Computed values

Task: estimate the ωB97M-V//ωB97X-D3(BJ) result for the gas-phase dissociation SnH2Br2⁻ → SnH2Br + Br⁻ (remark: not checked against measurements).
Answer: ΔE_diss(0 K) 1.58 eV

Q: What does PBE0-D3(BJ)//ωB97X-D3(BJ) give for dissociative electron attachment to gas-phase NbCl5(NH3) producing NbCl5⁻ and NH3 (remark: not checked against measurements)?
A: The thermochemical onset at 0 K is -2.09 eV.

Task: estimate the RPBE//r2SCAN+rVV10 result for the ligand transfer Cl* + Zn(C2H5)2 → C2H5* + ZnCl(C2H5), which hands C2H5 to a top Hf atom (originally bonded to 4 O and 3 Cl) on Cl-terminated m-HfO2(-111) (9.2 Cl nm⁻²) (lateral cell area of 1.31 nm²) (remark: r2SCAN+rVV10 missed its lab check on barriers; a lower path may exist; includes the strain of a crowded layer; the product has a lower form; the products lie above the transition state; the saddle covers only part of the step).
Answer: overall activation energy with desorption included, taken as the largest climb from any state to a later one 1.88 eV

Task: estimate the ωB97M-V with measured sublimation enthalpies result for the reaction Ir(cod)Cp(g) + 1/2 chd(g) → Ir(s) + cod(g) + 1/2 C6H6(g) + CpH(g) (chd: 1,3-cyclohexadiene, cod: 1,5-cyclooctadiene) (remark: this method missed its lab check).
Answer: ΔrH(298 K) 0.00 eV

Q: What does rev-vdW-DF2 give for CHCHCHCHCCHC adsorbed on Ni(111)?
A: The minimum adsorbate–surface C–Ni distance is 1.81 angstrom and the longest carbon-carbon bond length in the adsorbate is 1.44 angstrom.

Q: What does TASK on r2SCAN+rVV10 geometries give for a shorted capacitor of wurtzite Al0.67Sc0.33N (0001) between Re(0001) electrodes (8 cation planes thick, ordered alloy with zigzag chains of the rarer cation, hcp Re strained to fit the film, abrupt single-domain model) (remark: the same calculation in HSE06 missed its lab check)?
A: The Φn (P pointing away from the interface) is 1.58 eV, the Φn (P pointing toward the interface) is 1.66 eV, the hole SBH at the interface on the tail side of the polarization vector is 2.39 eV and the Schottky barrier for holes ΦBp (P toward the contact) is 2.31 eV.

Q: What does r2SCAN-D4/SMD//B3LYP-D4 give for cleavage of the Si–O bond in Si(CH3)2(OH)-OH, a molecular model of low-k organosilicate glass, by aqueous HF + H3O⁺ (3 more waters included explicitly, 1 mol dm⁻³ etchant with its components already associated, proceeds directly with no adduct) (remark: this method missed its lab check)?
A: The Gibbs free energy barrier at 25 °C (largest rise from the reactants or any preceding minimum) is 56.4 kJ mol⁻¹ and the decadic logarithm of the Eyring–Polanyi rate per bond in s⁻¹ at 25 °C with the pre-formed etchant complex at 1 mol dm⁻³ is 2.9.

Task: estimate the transition-state theory on HSE06-D3(BJ)//r2SCAN+rVV10 result for the reaction H* + H* → H2(g) (recombinative desorption) at two neighbouring rebonded atoms at a step's foot (Si-H and Ge-H) on 2×1-reconstructed Si(001) with rebonded SB steps and no spectator adsorbates (4.73 nm² slab cell) (remark: r2SCAN+rVV10 missed its lab check on barriers; a structure isn't fully relaxed; the steps were kept buckled, though a level form with spins is lower in some methods).
Answer: base-10 logarithm of the barrier-crossing rate constant in s⁻¹ at 400 °C 0.0, base-10 logarithm of the barrier-crossing rate constant in s⁻¹ at 600 °C 3.1, base-10 logarithm of the barrier-crossing rate constant in s⁻¹ at 800 °C 5.1 and base-10 logarithm of the barrier-crossing rate constant in s⁻¹ at 1000 °C 6.4

Q: What does LAK on r2SCAN geometries give for a Ga atom (bonded to 4 O; 2.75 Å from the defect) at interstitial H (charge -1; as H on metal; nearest metals Ga at 1.6 Å, Ga at 2.3 Å, Ga at 2.6 Å, Ga at 2.7 Å and Ga at 3.1 Å) in amorphous Ga2O3 (remark: such values missed their lab check; a learned potential made the glass; usually not the lowest form at this charge; includes a lasting rearrangement of the glass)?
A: The C_Q (e²qQ/h) of ⁷¹Ga is 13.4 MHz.

Task: estimate the ωB97X-D3(BJ) result for gaseous Hf(NH2)3 (name: triamidohafnium).
Answer: Hf–N distance (center to ligand) 2.044 angstrom and angle subtended at Hf by two N atoms 120 °

Task: estimate the scalar-relativistic ωB97M-V result for a pair of neutral Mg and K atoms in vacuum (unrestricted formalism, lowest electronic state obtained) (remark: unlike r2SCAN's).
Answer: excess of α over β electrons at an interatomic distance of 0.6 Å 1

Q: What does ωB97M-V//ωB97X-D3(BJ) give for gaseous NF2Cl (name: chlorodifluoroamine)?
A: The chlorine 3p content of the orbital vacated by vertical electron removal is 40 %, the nitrogen 2p content of the orbital vacated by vertical electron removal is 28 %, the fluorine 2p content of the orbital vacated by vertical electron removal is 20 %, the nitrogen 2s content of the orbital vacated by vertical electron removal is 11 % and the RMS radius of the vertically ionized orbital is 1.5 angstrom.

Task: estimate the HISS result for oxygen vacancy (V_O) in amorphous indium zinc oxide with In:Zn = 5:1 (174-atom model no. 4) (remark: a learned potential made the glass; not checked against measurements; corrected for the glass's own relaxation).
Answer: activation energy for long-range migration out of the deepest trap site, charge +2 1.78 eV

Q: What does PBEsol ΔSCF on r2SCAN+rVV10 geometries give for a surface Mo atom (bonded to 10 Mo, and to 2 C and Ru of the adsorbate; 0.1 Å below the adsorbate-free surface's top heavy atom) beside intact adsorbed tricarbonyl(1,3-cyclohexadiene)ruthenium on bare Mo(110) (coverage 0.89 per nm²) (remark: its lab check passed, but had no case like this)?
A: The Mo 3d5/2 core-level binding energy relative to EF (calibrated against one experimental peak) is 227.47 eV and the XPS chemical shift of Mo 3d5/2 from the substrate component is -0.42 eV.

Q: What does harmonic transition-state theory on rev-vdW-DF2 give for the reaction Cu(hfac)2* → Cu(CF3C(O)CC(CF3)O)(hfac)* + H* on Al-terminated θ-CuAl2(001) precovered with 15.9 Al per nm² (1.83 nm² cell, hfac: hexafluoroacetylacetonate) (remark: this method missed its lab check on clean surfaces' barriers; only an estimate, as no saddle converged; may be too fast, as any rise to the separated fragments isn't counted)?
A: The log10 of the reactive sticking probability at 300 °C is 0.0.

Q: What does rev-vdW-DF2//r2SCAN+rVV10 give for the reaction Ge-H* + TiCl4 → Ge-TiCl3* + HCl (ligand exchange on a hydrogen-ended surface) on H-terminated Ge(100)-(2×1) with one H per dimer atom (1.28 nm² slab cell) (remark: not checked against measurements)?
A: The binding energy before reaction (negative if bound) is -0.35 eV, the energy of reaction between isolated reactants and isolated products is 0.77 eV, the energy of reaction from isolated reactants to adsorbed products, before any product desorbs is 0.62 eV and the energy of desorption of the gaseous product is 0.15 eV.